DFT results

According to r2SCAN+rVV10, Hf0.5Zr0.5O2 in the tetragonal P42/nmc structure with Y replacing 6.25% of the cations, charge-balanced by vacancies on 1.56% of the O sites (film constrained in plane to the (111) net of the polar phase, biaxially strained by -1%, own lowest-energy orientation, alloy modeled by one Hf15Zr15Y2O63 SQS) has an effective coordination number (ECN) of Y of 7.6, a mean Y bond length of 2.310 angstrom, an effective coordination number (ECN) of Hf of 6.6, a mean Hf bond length of 2.131 angstrom, an effective coordination number (ECN) of Zr of 6.8 and a mean Zr bond length of 2.154 angstrom.

According to r2SCAN+rVV10, antipolar orthorhombic (Pbca) Hf0.5Zr0.5O2 with Y on 6.25% of the cation sites, Ti on 3.12% of the cation sites and compensating vacancies on 1.56% of the O sites (stress-free, one quasi-random Zr15Hf14Y2TiO63 cell) has an effective coordination number (ECN) of Y of 6.8, a mean Y bond length of 2.268 angstrom, an effective coordination number (ECN) of Hf of 6.6, a mean Hf bond length of 2.128 angstrom, an effective coordination number (ECN) of Zr of 6.7 and a mean Zr bond length of 2.144 angstrom.

At the r2SCAN+rVV10 level, tetragonal (P42/nmc) Hf0.5Zr0.5O2 co-doped with 6.25 at.% Y and 6.25 at.% Ta (cation basis) (zero stress, one Hf14Zr14Y2Ta2O64 special quasirandom structure (SQS)) shows an effective coordination number (ECN) of Y of 7.7, a mean Y bond length of 2.307 angstrom, an effective coordination number (ECN) of Hf of 6.5, a mean Hf bond length of 2.134 angstrom, an effective coordination number (ECN) of Zr of 6.7 and a mean Zr bond length of 2.155 angstrom.

According to r2SCAN+rVV10, tetragonal (P42/nmc) Hf0.5Zr0.5O2 co-doped with Y on 3.12% and Sc on 3.12% of the cation sites, with compensating vacancies on 1.56% of the O sites (zero stress, one Hf15Zr15YScO63 special quasirandom structure (SQS)) has an effective coordination number (ECN) of Y of 7.7, a mean Y bond length of 2.315 angstrom, an effective coordination number (ECN) of Hf of 6.6, a mean Hf bond length of 2.141 angstrom, an effective coordination number (ECN) of Zr of 6.8 and a mean Zr bond length of 2.157 angstrom.

According to r2SCAN+rVV10, tetragonal (P42/nmc) ZrO2 co-doped with 6.25 at.% Y and 6.25 at.% Nb (cation basis) (film constrained in plane to the (001) net of the polar phase, biaxially strained by -2%, own lowest-energy orientation, alloy modeled by one Zr28Y2Nb2O64 SQS) has an effective coordination number (ECN) of Y of 7.8, a mean Y bond length of 2.304 angstrom, an effective coordination number (ECN) of Zr of 6.7, a mean Zr bond length of 2.148 angstrom, an effective coordination number (ECN) of Nb of 4.3 and a mean Nb bond length of 1.920 angstrom.

According to r2SCAN+rVV10, (Y, Ta):Hf0.5Zr0.5O2, antipolar orthorhombic Pbca, Y/(all cations) = 3.12%, Ta/(all cations) = 3.12% (zero stress, one Hf15Zr15YTaO64 special quasirandom structure (SQS)) has an effective coordination number (ECN) of Y of 6.9, a mean Y bond length of 2.262 angstrom, an effective coordination number (ECN) of Hf of 6.8, a mean Hf bond length of 2.136 angstrom, an effective coordination number (ECN) of Zr of 6.8 and a mean Zr bond length of 2.147 angstrom.

At the r2SCAN+rVV10 level, HfO2 in the polar orthorhombic Pca2_1 structure with Y replacing 12.5% and Ti replacing 6.25% of the cations, charge-balanced by vacancies on 3.12% of the O sites (zero stress, one Hf26Y4Ti2O62 special quasirandom structure (SQS)) (remark: the polar phase is strongly distorted) shows an effective coordination number (ECN) of Y of 6.8, a mean Y bond length of 2.280 angstrom, an effective coordination number (ECN) of Hf of 6.6, a mean Hf bond length of 2.128 angstrom, an effective coordination number (ECN) of Ti of 5.4 and a mean Ti bond length of 1.958 angstrom.

According to r2SCAN+rVV10, polar orthorhombic (Pca21) HfO2 with Y on 6.25% of the cation sites and compensating vacancies on 1.56% of the O sites ((111) film at -1% biaxial strain, one quasi-random Hf30Y2O63 cell) has an effective coordination number (ECN) of Y of 6.4, a mean Y bond length of 2.246 angstrom, an effective coordination number (ECN) of Hf of 6.7, a mean Hf bond length of 2.123 angstrom, an effective coordination number (ECN) of O of 3.4 and a mean O bond length of 2.127 angstrom.

At the r2SCAN+rVV10 level, monoclinic (P21/c) HfO2 where Y and Ge occupy 12.5% and 6.25% of the cation sites and compensating vacancies occupy 3.12% of the O sites (zero stress, one Hf26Y4Ge2O62 special quasirandom structure (SQS)) shows an effective coordination number (ECN) of Y of 6.3, a mean Y bond length of 2.249 angstrom, an effective coordination number (ECN) of Hf of 6.5, a mean Hf bond length of 2.120 angstrom, an effective coordination number (ECN) of Ge of 5.3 and a mean Ge bond length of 1.893 angstrom.

According to r2SCAN+rVV10, polar orthorhombic (Pca21) HfO2 with Y on 6.25% of the cation sites and compensating vacancies on 1.56% of the O sites (stress-free, one quasi-random Hf30Y2O63 cell) has an effective coordination number (ECN) of Y of 6.4, a mean Y bond length of 2.254 angstrom, an effective coordination number (ECN) of Hf of 6.7, a mean Hf bond length of 2.129 angstrom, an effective coordination number (ECN) of O of 3.4 and a mean O bond length of 2.133 angstrom.

According to r2SCAN+rVV10, (Y, Mo):ZrO2, antipolar orthorhombic Pbca, Y/(all cations) = 12.5%, Mo/(all cations) = 6.25% (zero stress, one Zr26Y4Mo2O64 special quasirandom structure (SQS)) has an effective coordination number (ECN) of Y of 6.8, a mean Y bond length of 2.270 angstrom, an effective coordination number (ECN) of Zr of 6.7, a mean Zr bond length of 2.147 angstrom, an effective coordination number (ECN) of Mo of 5.7 and a mean Mo bond length of 1.939 angstrom.

According to r2SCAN+rVV10, tetragonal (P42/nmc) ZrO2 co-doped with Y on 6.25% and Si on 3.12% of the cation sites, with compensating vacancies on 1.56% of the O sites (zero stress, one Zr29Y2SiO63 special quasirandom structure (SQS)) has an effective coordination number (ECN) of Y of 7.6, a mean Y bond length of 2.311 angstrom, an effective coordination number (ECN) of Zr of 6.6, a mean Zr bond length of 2.150 angstrom, an effective coordination number (ECN) of Si of 4.0 and a mean Si bond length of 1.644 angstrom.

According to r2SCAN+rVV10, monoclinic P21/c HfO2 co-doped with Y (6.25%) and Nb (6.25%) on the cation sublattice (film constrained in plane to the (001) net of the polar phase, biaxially strained by -2%, own lowest-energy orientation, alloy modeled by one Hf28Y2Nb2O64 SQS) has an effective coordination number (ECN) of Y of 6.7, a mean Y bond length of 2.223 angstrom, an effective coordination number (ECN) of Hf of 6.6, a mean Hf bond length of 2.108 angstrom, an effective coordination number (ECN) of Nb of 6.3 and a mean Nb bond length of 2.025 angstrom.

According to r2SCAN+rVV10, tetragonal (P42/nmc) HfO2 with Y on 12.5% of the cation sites and compensating vacancies on 3.12% of the O sites, with the dopants filling adjacent cation planes in turn, normal to the polar phase's c axis (stress-free, Hf28Y4O62 cell) (remark: the tetragonal cell is distorted, and is tetragonal only on average) has an effective coordination number (ECN) of Y of 7.2, a mean Y bond length of 2.312 angstrom, an effective coordination number (ECN) of Hf of 6.6, a mean Hf bond length of 2.133 angstrom, an effective coordination number (ECN) of O of 3.4 and a mean O bond length of 2.150 angstrom.

According to r2SCAN+rVV10, t-phase (P42/nmc) ZrO2 containing 12.5 at.% Y on a cation basis and compensating V_O on 3.12% of the O sites, with Y successively filling adjacent cation planes parallel to (001) of the polar phase (variable-cell relaxation to zero stress, Zr28Y4O62 supercell) has an effective coordination number (ECN) of Y of 7.3, a mean Y bond length of 2.315 angstrom, an effective coordination number (ECN) of Zr of 6.8, a mean Zr bond length of 2.154 angstrom, an effective coordination number (ECN) of O of 3.5 and a mean O bond length of 2.170 angstrom.

According to r2SCAN+rVV10, tetragonal (P42/nmc) HfO2 with Y on 12.5% of the cation sites and Ta on 12.5% of the cation sites (stress-free, one quasi-random Hf24Y4Ta4O64 cell) (remark: the tetragonal cell is distorted, and is tetragonal only on average) has an effective coordination number (ECN) of Y of 7.8, a mean Y bond length of 2.313 angstrom, an effective coordination number (ECN) of Hf of 6.8, a mean Hf bond length of 2.142 angstrom, an effective coordination number (ECN) of Ta of 5.0 and a mean Ta bond length of 1.957 angstrom.